Computed values

Formula; Case; Theory; Remark; C_Q (e²qQ/h) of ²H [MHz]; EFG asymmetry parameter η
low-density a-InGaZnO4 (ρ = 5.53 g/cm³); "H atom (of a hydroxyl; nearest O at 0.964 and 2.24 Å; its O has Zn at 1.94 Å (which has 4 O), Ga at 2.02 Å (5 O)) at interstitial H (charge -1; as a hydroxyl; nearest metals Zn at 2.4 Å, Zn at 2.4 Å, Ga at 2.5 Å, In at 2.9 Å and Ga at 2.9 Å)"; HSE06 on r²SCAN geometries; "such values missed their lab check, which had only other elements; a learned potential made the glass; metals trap two of the electrons, and in HSE06 such forms are almost never as stable as charge +1; includes a lasting rearrangement of the glass"; 0.310; 0.06